First-principles data

| Formula | Space group | Case | Functional | Remark | Surface energy [J m-2] |
|---|---|---|---|---|---|
| dipotassium ditungstate | P21/c | (010)-oriented surface, 20.6 Å thick film | MACE-MPA-0 (machine-learned potential) | doubtful | 0.2 |